* PtNi3 (space group C2/m), (110) surface, 8.8 Å film: r²SCAN density of states within about 0.2 eV of the Fermi level 0.899 states/eV per atom, spin polarisation near the Fermi level -67.47 %, largest spin moment on one atom 0.999 μB
* RhTe2 (space group Pnnm), (100) surface, 13.5 Å film: GGA-PBEsol (remark: doubtful) density of states within about 0.2 eV of the Fermi level 0.791 states/eV per atom
* CoAl2 (space group P-3m1): GGA-PBE density of states within about 0.2 eV of the Fermi level 0.797 states/eV per atom, spin polarisation near the Fermi level -47.16 %, largest spin moment on one atom 1.432 μB
* CrGeTe2 (space group P-3m1): GGA-PBE density of states within about 0.2 eV of the Fermi level 0.360 states/eV per atom, mean Fermi velocity 4.914 10⁵ m/s, spin polarisation near the Fermi level 86.46 %, largest spin moment on one atom 3.606 μB
* TiFe3Co2 (space group Cmmm): GGA-PBE (remark: doubtful) density of states within about 0.2 eV of the Fermi level 0.728 states/eV per atom, spin polarisation near the Fermi level -34.57 %, largest spin moment on one atom 2.477 μB
* face-centered cubic titanium: PW91 density of states within about 0.2 eV of the Fermi level 1.661 states/eV per atom, mean Fermi velocity 3.544 10⁵ m/s
* gamma-titanium aluminide(110) (space group P4/mmm), 12.0 Å thick film: GGA-PBE density of states within about 0.2 eV of the Fermi level 0.955 states/eV per atom
* MnP-type nickel monosilicide(100), 10.2 Å thick film: vdW-DF-cx density of states within about 0.2 eV of the Fermi level 0.431 states/eV per atom
* YCBr (space group C2/m), two-dimensional crystal, number of layers: 1: vdW-DF-cx density of states within about 0.2 eV of the Fermi level 0.263 states/eV per atom
* Co2Si-type dinickel germanide(001), 7.3 Å thick film: LDA density of states within about 0.2 eV of the Fermi level 0.613 states/eV per atom
* Cu (space group Fm-3m), (311) surface, 4.3 Å film: LDA density of states within about 0.2 eV of the Fermi level 0.327 states/eV per atom
* TaWO4, (100) film, about 10 Å thick ({110} on the underlying tetragonal axes): GGA-PBE density of states within about 0.2 eV of the Fermi level 0.448 states/eV per atom
* 2H-tantalum disulfide: GGA-PBE density of states within about 0.2 eV of the Fermi level 0.741 states/eV per atom
* Ag3Au, (111)-oriented film, thickness ~7 Å, Cd replacing the outermost Ag atoms: GGA-PBEsol density of states within about 0.2 eV of the Fermi level 0.326 states/eV per atom
* AuIn4(100) (space group C2/m), 6.1 Å thick film: r²SCAN+rVV10 density of states within about 0.2 eV of the Fermi level 0.464 states/eV per atom
* HgTe (space group I-4m2): GGA-PBEsol density of states within about 0.2 eV of the Fermi level 0.394 states/eV per atom, mean Fermi velocity 11.07 10⁵ m/s
* Zn3SiSe (space group P3m1), sheet, 1 layer: r²SCAN+rVV10 density of states within about 0.2 eV of the Fermi level 0.165 states/eV per atom
* 1H-CaAlSi(11-20) (space group P-6m2), 10.5 Å thick film: GGA-PBE density of states within about 0.2 eV of the Fermi level 0.458 states/eV per atom
* Hf2VS6 (space group C2/m), two-dimensional crystal, number of layers: 1: PBE+D3(BJ) density of states within about 0.2 eV of the Fermi level 0.473 states/eV per atom, spin polarisation near the Fermi level 96.87 %, largest spin moment on one atom 0.976 μB
* CuSe (space group F-43m), (110) surface, 7.6 Å film: PBE+D4 density of states within about 0.2 eV of the Fermi level 0.941 states/eV per atom
* PtNiGeSi(110) (space group P4mm), 9.4 Å thick film: GGA-PBEsol density of states within about 0.2 eV of the Fermi level 0.249 states/eV per atom
* TiSi, (010) film, about 8 Å thick: WC density of states within about 0.2 eV of the Fermi level 0.870 states/eV per atom
* TiIrSi2, (010)-oriented film, thickness t ≈ 9 Å (ordered-cell indices), Ge substitution at the outermost Si sites: GGA-PBEsol density of states within about 0.2 eV of the Fermi level 0.663 states/eV per atom
* CoAl6 (space group Immm): GGA-PBEsol density of states within about 0.2 eV of the Fermi level 0.336 states/eV per atom